Calculated properties

At the r2SCAN with semicore states level, an In atom (bonded to 6 O at 2.10 to 2.43 Å) (the higher in coupling of 2 such) in amorphous In-Ga oxide (In:Ga = 2:1) (defect-free, quenched sample 1) (remark: such values missed their lab check, which had only other elements; a learned potential made the glass) shows a ¹¹⁵In NMR quadrupolar coupling parameter C_Q of -183 MHz.

At the LAK on r2SCAN geometries level, an In atom (bonded to 4 O; to 5 O without the defect; 2.57 Å from the defect) at an O vacancy (charge 0; the missing O was bonded to 2 In, 1 Ga and 1 Zn; nearest metals Zn at 1.8 Å, Ga at 1.9 Å, In at 2.6 Å, In at 2.6 Å and Ga at 3.3 Å) in a-InGaZnO4 (low density, 4.75 g/cc) (remark: such values missed their lab check, which had only other elements; a learned potential made the glass) shows a ¹¹⁵In NMR quadrupolar coupling parameter C_Q of 378 MHz.

According to LAK on r2SCAN geometries, an In atom (bonded to 5 O at 2.10 to 2.22 Å) in amorphous mixed oxide of indium, gallium and zinc in the atomic proportions 10:1:1 (quenched sample no. 1, free of defects) (remark: such values missed their lab check, which had only other elements; a learned potential made the glass) has a ¹¹⁵In NMR quadrupolar coupling parameter C_Q of -114 MHz.

At the HSE06 on r2SCAN geometries level, an In atom (with a share of the trapped electrons; neighbours O at 2.10, 2.30 and 2.33 Å; nearest metal Zn at 2.58 Å; 3.13 Å from the defect) at interstitial H (charge -1; as a hydroxyl; nearest metals Zn at 2.3 Å, Zn at 2.4 Å, Zn at 2.5 Å, In at 2.8 Å and Zn at 3.0 Å) in amorphous In-Zn-O with In:Zn = 1:2 (remark: such values missed their lab check, which had only other elements; a learned potential made the glass; metals trap two of the electrons, and in HSE06 such forms are almost never as stable as charge +1) shows a ¹¹⁵In NMR quadrupolar coupling parameter C_Q of -527 MHz and an EFG tensor asymmetry of 0.36.

According to HSE06 on r2SCAN geometries, an In atom (bonded to 6 O; to 7 O without the defect; 2.73 Å from the defect) at interstitial H (charge +1; as a hydroxyl; nearest metals Ga at 2.5 Å, Ga at 2.7 Å, In at 2.7 Å, In at 2.7 Å and Ga at 2.8 Å) in amorphous In-Ga oxide (In:Ga = 1:1) (remark: such values missed their lab check, which had only other elements; a learned potential made the glass) has a ¹¹⁵In NMR quadrupolar coupling parameter C_Q of -193 MHz.

According to HSE06 on r2SCAN geometries, an In atom (bonded to 6 O; 2.72 Å from the defect) at interstitial H (charge +1; as a hydroxyl; nearest metals Zn at 2.5 Å, In at 2.7 Å, Ga at 2.8 Å, Ga at 3.0 Å and In at 3.1 Å) in amorphous mixed oxide of indium, gallium and zinc in the atomic proportions 3:1:2 (remark: such values missed their lab check, which had only other elements; a learned potential made the glass; the structure isn't a minimum in HSE06) has a ¹¹⁵In NMR quadrupolar coupling parameter C_Q of 166 MHz.

At the HSE06 on r2SCAN geometries level, an In atom (neighbours O at 2.09, 2.12, 2.20 and 2.20 Å; H at 1.73 Å; nearest metal In at 3.07 Å; 1.73 Å from the defect) at interstitial H (charge -1; as H on metal; nearest metals In at 1.7 Å, In at 2.0 Å, In at 3.0 Å, In at 3.1 Å and In at 3.1 Å) in glassy In2O3 (remark: such values missed their lab check, which had only other elements; a learned potential made the glass; usually not the lowest form at this charge; includes a lasting rearrangement of the glass) shows a ¹¹⁵In NMR quadrupolar coupling parameter C_Q of -200 MHz and an EFG tensor asymmetry of 0.07.

At the r²SCAN level, an In atom (with a share of the trapped electrons; neighbours O at 2.11, 2.13 and 2.21 Å; nearest metal In at 2.93 Å; 2.74 Å from the defect) at interstitial H (charge -1; as a hydroxyl; nearest metals Ga at 2.5 Å, Ga at 2.6 Å, In at 2.7 Å, In at 2.7 Å and In at 2.8 Å) in amorphous mixed oxide of indium, gallium and zinc in the atomic proportions 2:1:1 (remark: such values missed their lab check, which had only other elements; a learned potential made the glass; metals trap two of the electrons, and in HSE06 such forms are almost never as stable as charge +1; includes a lasting rearrangement of the glass) shows a ¹¹⁵In NMR quadrupolar coupling parameter C_Q of -275 MHz and an EFG tensor asymmetry of 0.73.